Calculated properties

| Compound | Space group | Theory | Result |
|---|---|---|---|
| MgCa2AsP | Cmc21, #36 | r2SCAN meta-GGA | Raman shift Δν̃ of the most intense peak 208 cm^-1; area percentage of the strongest Raman peak 22; Raman efficiency of the strongest peak 300 ×10⁻⁹ per cm per sr; total Raman scattering efficiency 1400 ×10⁻⁹ per cm per sr; average electronic permittivity ε_el 7.42 |
| CdBeSi2As4 | I-4, #82 | r2SCAN meta-GGA | Raman shift Δν̃ of the most intense peak 189 cm^-1; area percentage of the strongest Raman peak 27; Raman efficiency of the strongest peak 2700 ×10⁻⁹ per cm per sr; total Raman scattering efficiency 10000 ×10⁻⁹ per cm per sr; average electronic permittivity ε_el 10.69 |
| SbSeS5 | P1, #1 | r2SCAN+rVV10 and r2SCAN | Raman shift Δν̃ of the most intense peak 286 cm^-1; area percentage of the strongest Raman peak 11; Raman efficiency of the strongest peak 2400 ×10⁻⁹ per cm per sr; total Raman scattering efficiency 21000 ×10⁻⁹ per cm per sr; average electronic permittivity ε_el 5.77 |
| TaPtGa | F-43m | r2SCAN meta-GGA | Raman shift Δν̃ of the most intense peak 173 cm^-1; area percentage of the strongest Raman peak 99; Raman efficiency of the strongest peak 13000 ×10⁻⁹ per cm per sr; total Raman scattering efficiency 14000 ×10⁻⁹ per cm per sr; average electronic permittivity ε_el 18.42 |
| Ca4SbAsO | I4mm, #107 | r2SCAN meta-GGA | Raman shift Δν̃ of the most intense peak 142 cm^-1; area percentage of the strongest Raman peak 25; Raman efficiency of the strongest peak 140 ×10⁻⁹ per cm per sr; total Raman scattering efficiency 560 ×10⁻⁹ per cm per sr; average electronic permittivity ε_el 7.23 |
| Mo2Tl3LiO8 | P63mc, #186 | r2SCAN meta-GGA | Raman shift Δν̃ of the most intense peak 323 cm^-1; area percentage of the strongest Raman peak 16; Raman efficiency of the strongest peak 160 ×10⁻⁹ per cm per sr; total Raman scattering efficiency 1000 ×10⁻⁹ per cm per sr; average electronic permittivity ε_el 3.95 |
| GeSiON2 | Cm | r2SCAN meta-GGA | Raman shift Δν̃ of the most intense peak 251 cm^-1; area percentage of the strongest Raman peak 40; Raman efficiency of the strongest peak 110 ×10⁻⁹ per cm per sr; total Raman scattering efficiency 270 ×10⁻⁹ per cm per sr; average electronic permittivity ε_el 3.51 |
| Y2ScInS6 | R3 | r2SCAN meta-GGA | Raman shift Δν̃ of the most intense peak 311 cm^-1; area percentage of the strongest Raman peak 13; Raman efficiency of the strongest peak 280 ×10⁻⁹ per cm per sr; total Raman scattering efficiency 2200 ×10⁻⁹ per cm per sr; average electronic permittivity ε_el 6.56 |
| Ta12MoO33 | C2 | r2SCAN meta-GGA | Raman shift Δν̃ of the most intense peak 927 cm^-1; area percentage of the strongest Raman peak 11; Raman efficiency of the strongest peak 190 ×10⁻⁹ per cm per sr; total Raman scattering efficiency 1700 ×10⁻⁹ per cm per sr; average electronic permittivity ε_el 4.54 |
| Ba2CaSi4B2O14 | I-42m | r2SCAN meta-GGA | Raman shift Δν̃ of the most intense peak 1052 cm^-1; area percentage of the strongest Raman peak 10; Raman efficiency of the strongest peak 11 ×10⁻⁹ per cm per sr; total Raman scattering efficiency 100 ×10⁻⁹ per cm per sr; average electronic permittivity ε_el 2.67 |
| Heusler SnNbNi2 | - | r2SCAN meta-GGA | Raman shift Δν̃ of the most intense peak 118 cm^-1 |
| RbHSeO4 (rubidium hydrogen selenate) | P1, #1 | r2SCAN meta-GGA | Raman shift Δν̃ of the most intense peak 829 cm^-1; area percentage of the strongest Raman peak 11; Raman efficiency of the strongest peak 45 ×10⁻⁹ per cm per sr; total Raman scattering efficiency 410 ×10⁻⁹ per cm per sr; average electronic permittivity ε_el 2.37 |
| ScY2SbO7 | Imma, #74 | r2SCAN meta-GGA | Raman shift Δν̃ of the most intense peak 763 cm^-1; area percentage of the strongest Raman peak 27; Raman efficiency of the strongest peak 120 ×10⁻⁹ per cm per sr; total Raman scattering efficiency 440 ×10⁻⁹ per cm per sr; average electronic permittivity ε_el 4.06 |
| BaSb2B4O12 | C2/c | r2SCAN meta-GGA | Raman shift Δν̃ of the most intense peak 416 cm^-1; area percentage of the strongest Raman peak 17; Raman efficiency of the strongest peak 54 ×10⁻⁹ per cm per sr; total Raman scattering efficiency 320 ×10⁻⁹ per cm per sr; average electronic permittivity ε_el 3.06 |
| Ba2In2O5 (barium indate) | Pmm2, #25 | r2SCAN meta-GGA | Raman shift Δν̃ of the most intense peak 584 cm^-1; area percentage of the strongest Raman peak 55; Raman efficiency of the strongest peak 670 ×10⁻⁹ per cm per sr; total Raman scattering efficiency 1200 ×10⁻⁹ per cm per sr; average electronic permittivity ε_el 4.39 |
| Cd2MgS3 | Imm2, #44 | r2SCAN meta-GGA | Raman shift Δν̃ of the most intense peak 88 cm^-1; area percentage of the strongest Raman peak 34; Raman efficiency of the strongest peak 96 ×10⁻⁹ per cm per sr; total Raman scattering efficiency 280 ×10⁻⁹ per cm per sr; average electronic permittivity ε_el 4.79 |
| AgAl(SeO4)2 | C2/m | r2SCAN meta-GGA | Raman shift Δν̃ of the most intense peak 903 cm^-1; area percentage of the strongest Raman peak 36; Raman efficiency of the strongest peak 400 ×10⁻⁹ per cm per sr; total Raman scattering efficiency 1100 ×10⁻⁹ per cm per sr; average electronic permittivity ε_el 3.09 |
| Cd2TeS | I-42d, #122 | r2SCAN+rVV10 and r2SCAN | Raman shift Δν̃ of the most intense peak 125 cm^-1; area percentage of the strongest Raman peak 46; Raman efficiency of the strongest peak 500 ×10⁻⁹ per cm per sr; total Raman scattering efficiency 1100 ×10⁻⁹ per cm per sr; average electronic permittivity ε_el 6.61 |